Formula, Symmetry, System, Theory, "Shortest Re–O bond length, q = -3 [Å]", off-centre displacement of the Re atom at charge -3 [Å]
HfSiO4, I41/amd, Re on Hf's site, DFT-HSE06, 2.15, 0.65